CCl14Ti6 (Cmce) by r2SCAN+U => magnetic moment 0.00 μB/atom